Simulation summary

With ωB97M-V/SMD//B3LYP-D4 with 12 explicit outer waters, we obtain for the aqueous half-reaction [Co(C5H7O2)(H2O)4]²⁺ + e⁻ ⇌ [Co(C5H7O2)(H2O)4]⁺ (ligand, in any protonation state: acetylacetonate) (remark: the method's mean absolute error on like measurements is 0.19 V; a ligand is largely a radical, so the oxidation state is only formal) a standard reduction potential vs SHE of 1.41 V.
With PBEsol + transition-state theory with r²SCAN vibrations, we obtain for Os2Al3 (No. 139) (stoichiometric crystal) (remark: the same calculation in r2SCAN missed its lab check on diffusion in compounds; a lower path may exist; uses lower magnetic states in which it wasn't relaxed) a Arrhenius activation energy at 300 °C of the net-transport (not tracer) diffusivity of Os (along c) of 5.82 eV, a log10 of the net-transport (not tracer) diffusivity of Os in cm²/s at 100 °C (along c) of -78.9, a log10 of the net-transport (not tracer) diffusivity of Os in cm²/s at 300 °C (along c) of -51.7 and a log10 of the net-transport (not tracer) diffusivity of Os in cm²/s at 400 °C (along c) of -44.1.
Calculations on B_O in cubic Dy2O3 with DD-RSH-CAM (remark: an unsure finite-size correction) yield an emission width at 300 K (electron capture at charge +5) of 0.61 eV.
Calculations on the reaction Hf(NMe2)4 → C8H23HfN4* + H* (by C-H scission; Hf(NMe2)4 = tetrakis(dimethylamido)hafnium) at a full inhibitor layer of methanesulfonic acid (bound by MeSO3H → CH3SO3* + ½ H2; 5.7 per nm²), less one molecule per cell, on Ru(0001) (clean surface) (1.57 nm² cell, gas at 10 Pa) with transition-state theory on r²SCAN+rVV10 (remark: not checked against measurements; a product has no bond to the surface, and might desorb; assumes that the H is carried off; the inhibitors move aside, over an unknown barrier; with estimated vibrations) yield a log10 of the net rate per site in s⁻¹, ignoring competing reactions (150 °C) of 2.0, a log10 of the net rate per site in s⁻¹, ignoring competing reactions (250 °C) of 0.3 and a log10 of the net rate per site in s⁻¹, ignoring competing reactions (350 °C) of -0.8.
With HSE06 on r²SCAN+rVV10 geometries, we obtain for antipolar orthorhombic (Pbca) Hf0.5Zr0.5O2 with Al on 3.12% of the cation sites and Ta on 3.12% of the cation sites (stress-free, one quasi-random Hf15Zr15AlTaO64 cell) (remark: not checked against measurements) a highest filled level relative to the polar Pca21 phase's (aligned at the anions) of -0.09 eV and a lowest empty level relative to the polar Pca21 phase's (aligned at the anions) of -0.10 eV.
With r2SCAN, we obtain for nitrogen substituting for oxygen in amorphous InGaZnO4 with a low density of 4.75 g/cm³ (charge 0, with N bonded to Ga at 1.88 Å, Zn at 1.92 Å, Zn at 2.03 Å) (remark: a learned potential made the glass) a Bader charge of that N of -1.14 e.
Calculations on the reaction PH3(g) → PH2* + H* (dissociative adsorption; PH2 goes to the Ge atom and H to the Sn atom) at the two atoms of one dimer (bare Ge and bare Sn) on Ge(001)-(2×1) with all other surface sites capped by H (2.56 nm² cell) with transition-state theory on rev-vdW-DF2//r²SCAN+rVV10 (remark: r2SCAN+rVV10 missed its lab check on barriers) yield a log10 of the rate of crossing the barrier in s⁻¹ (from the gas at 1 Torr, per free site, 300 °C) of 0.4, a log10 of the rate of crossing the barrier in s⁻¹ (from the gas at 1 Torr, per free site, 400 °C) of 0.7, a log10 of the rate of crossing the barrier in s⁻¹ (from the gas at 1 Torr, per free site, 500 °C) of 0.9, a log10 of the rate constant of crossing the barrier in s⁻¹ (from the adsorbed state, 300 °C) of 4.0, a log10 of the rate constant of crossing the barrier in s⁻¹ (from the adsorbed state, 400 °C) of 5.2 and a log10 of the rate constant of crossing the barrier in s⁻¹ (from the adsorbed state, 500 °C) of 6.1.
With HSE06 (partly with r²SCAN force constants) + T-matrix and Boltzmann transport, we obtain for Mo_Si in 3C-SiC (No. 216) (charge +2, no free-carrier scattering, 1e20 defects/cm³) (remark: the same calculation in r2SCAN missed its lab check on dopants that give free carriers; the defect's scattering is probably a little low; may not be converged in the phonon mesh; from a small supercell, whose images affect the defect strongly) a lattice thermal conductivity at 200 K of 282 W/(m K), a lattice thermal conductivity at 400 K of 166 W/(m K) and a lattice thermal conductivity at 600 K of 122 W/(m K).